DFT results

Formula	Space group	Case	Method	Remark	Result
Ag9Cu	P4/m	(110) surface, 4.5 Å thin film	DFT-PBEsol	doubtful: the k-mesh, or the interpolation on it, may be too coarse	density of electronic states g(E) within roughly 0.2 eV on either side of the Fermi level 0.243 states/eV per atom
Pd2Ge	I4/mmm	Bi substituting for Ge, 1 in 8	vdW-DF2	-	density of electronic states g(E) within roughly 0.4 eV on either side of the Fermi level 0.398 states/eV per atom
In4GaAs5	I-4	(100) surface, 19.0 Å film	DFT-PBEsol	-	surface formation energy 0.79 J m⁻²
Sc2Ir3Zn	P-3m1	(10-10) surface, 11.5 Å thin film	DFT-HSE06	-	theoretical energy gap 0.00 eV